DFT results

Calculations on the conversion of adsorbed RuO(OH) and adsorbed hydrogen into adsorbed RuO and adsorbed H2O on Ru(0001) with rev-vdW-DF2 (remark: this method missed its lab check; the saddle is only one stage's, and another may be higher; DFT didn't follow the whole path; the saddle is mainly another motion than the bond's breaking) yield a ΔE‡ from the separately adsorbed reactants of 1.17 eV.